Computed values

| crystal | symmetry | system | method | remark | lower end of the stable charge-state range [e] |
|---|---|---|---|---|---|
| beta-Si3N4 | - | Sc substitutional on Si (Sc_Si) | HSE06 | a charge may not be stable; the carriers may be the host's own; a further charge may be stable; not checked against measurements | -3 |
| diamond-cubic Ge | Fd-3m, no. 227 | Se substitutional (Se_Ge) | HSE06 | a further charge may be stable; this method missed its lab check | 0.00 |
| 3R-MoS2 | R3m, no. 160 | interstitial Al atom (Al_i) | r²SCAN+rVV10 with HSE06 band edges | a lower state may be missing | 0.00 |
| wurtzite CdSe | P6_3mc, no. 186 | P substitutional on Cd (P_Cd) | r²SCAN+rVV10 with HSE06 band edges | - | 0.00 |
| zincblende InSb | F-43m, no. 216 | Cu substitutional on In (Cu_In) | DD-RSH-CAM | a further charge may be stable; a charge may not be stable; this method missed its lab check | -2 |
| corundum-type Ga2O3 | - | Cu substitutional on Ga (Cu_Ga) | DD-RSH-CAM | this method missed its lab check | -1 |
| tetragonal perovskite BaTiO3 | - | Mg substitutional on Ba (Mg_Ba) | r²SCAN with HSE06 band edges | the perfect host is probably unstable at 0 K; a further charge may be stable | 0.00 |
| FeSi-type RuSi | P213 | Sn on Si's site | HSE06 | a charge may not be stable; a further charge may be stable; this method missed its lab check | -1 |
| B-Ta2O5 | C2/c, no. 15 | interstitial F atom (F_i) | HSE06 | a lower state may be missing; this method missed its lab check | -1 |
| zinc-blende SiC | - | Er on C's site | HSE06 | a lower state may be missing; not checked against measurements | 0.00 |
| indium aluminum nitride InAl7N8 | Cm, no. 8 | W substitutional on Al (W_Al), an ordered alloy, on the 4b site with 4 N neighbours at a mean 1.90 Å | r²SCAN with HSE06 band edges | a charge may not be stable | -1 |
| romarchite (SnO) | - | Ta substitutional on Sn (Ta_Sn) | r²SCAN+rVV10 with HSE06 band edges | a further charge may be stable; this method missed its lab check | 0.00 |
| rhombohedral AlF3 | - | interstitial Ti atom (Ti_i) | r²SCAN with HSE06 band edges | a lower state may be missing | -2 |
| CaF2 | Fm-3m | B on Ca's site | HSE06 | a charge may not be stable; a further charge may be stable; this method missed its lab check | -3 |
| indium aluminum arsenide In3AlAs4 | P-43m, no. 215 | interstitial Mo atom (Mo_i), an ordered alloy | r²SCAN+rVV10 with HSE06 band edges | a lower state may be missing; a further charge may be stable | 0.00 |
| rhombohedral perovskite LaAlO3 | - | interstitial Ti atom (Ti_i) | r²SCAN with HSE06 band edges | a lower state may be missing; a further charge may be stable | 0.00 |
| monoclinic ZrO2 | - | interstitial Ru atom (Ru_i) | r²SCAN with HSE06 band edges | a lower state may be missing | -2 |
| hafnium zirconium oxide HfZrO4 | P2_1, no. 4 | C substitutional on Hf (C_Hf), an ordered alloy | r²SCAN with HSE06 band edges | a further charge may be stable | -4 |
| zinc telluride ZnTe | F-43m, no. 216 | interstitial Si atom (Si_i) | DD-RSH-CAM | a lower state may be missing; the guest may have taken a host atom's site; a further charge may be stable; this method missed its lab check | -2 |
| ferroelectric LiNbO3 | - | Ga substitutional on Nb (Ga_Nb) | r²SCAN with HSE06 band edges | a further charge may be stable | -2 |
| rutile TiO2 | P42/mnm | interstitial Ta | r²SCAN with HSE06 band edges | a lower state may be missing; a further charge may be stable | 4 |
| m-HfO2 | - | Se substitutional on O (Se_O), on the 4e site with 3 Hf + 1 O neighbours at a mean 2.19 Å | r²SCAN with HSE06 band edges | a further charge may be stable; a charge may not be stable | -2 |
| MgAl2O4 spinel | Fd-3m | Li on Mg's site | DD-RSH-CAM | a lower state may be missing; a further charge may be stable; this method missed its lab check | -1 |
| hafnon (HfSiO4) | - | Mo substitutional on Hf (Mo_Hf) | HSE06 | a further charge may be stable; the carriers may be the host's own; a charge may not be stable | -4 |